First-principles data

## CuInSiS4 (space group I-4, #82)
DFT (PBEsol) results
electron effective mass: 0.26 m₀

## Cs2LiIrCl6 (space group P-3m1, #164)
DFT (PBEsol) results
calculated minimum vertical band gap: 2.017 eV

## HfGe5N8 (space group F-43m, #216)
mBEEF results
remark: doubtful
directionally averaged hole effective mass (harmonic mean): 0.816 m₀

## WIr2Ga (space group P4/mmm, #123), on the lattice of TaIr2Ga
DFT (PBEsol) results
basal-plane ρ_e-ph at 300 K: 11.08 micro-ohm cm
phonon contribution to the c-axis resistivity at 300 K: 7.579 micro-ohm cm
electron-phonon coupling constant λ: 0.293
conduction-electron mean free path at 300 K: 18.35 nm

## MoPd3 (space group R-3m, #166)
DFT-LDA results
V/N: 14 Å3/atom

## TiNH (space group F-43m)
MN15 results
calculated band-gap energy: 2.9 eV

## BaSrICl3 (space group R3m)
r2SCAN meta-GGA results
remark: doubtful
electron effective mass: 0.38 m₀

## SnHgS2 (space group R3m, #160)
r2SCAN meta-GGA results
calculated minimum vertical band gap: 0.954 eV

## As4Se3SBr4 (space group Cm, #8)
HSE03 results
calculated band-gap energy: 1.6 eV

## CdZnSi2SbP3 (space group P1, #1), at 6 GPa
HSE06 hybrid DFT results
longest Si bond length in the first coordination shell: 2.488 Å
volumetric change: -6.577 %

## Rb2RuClBr5 (space group I4mm)
DFT (PBEsol) results
V/N: 30 Å3/atom

## AgN2Te (space group P-1)
optB88-vdW results
bulk modulus K: 8 GPa

## CoP2O6 (space group P-31m, #162), on the lattice of CoAs2O6
r2SCAN meta-GGA results
lowest optical phonon frequency at Γ (imaginary shown as negative): 127.0 cm⁻¹

## Lu3TeS2 (space group P-3m1)
HSE06 hybrid DFT results
bulk modulus K: 90 GPa

## Lu3AuO6 (space group P-1, #2)
DFT (PBEsol) results
lowest optical phonon frequency at Γ (imaginary shown as negative): 83.37 cm⁻¹
mean high-frequency relative permittivity: 5.338
mean long-wavelength refractive index: 2.311

## RbLiMgCl4 (space group I4mm, #107)
PET-OMat-S (machine-learned potential) results
lowest optical phonon frequency at Γ (imaginary shown as negative): -165.0 cm⁻¹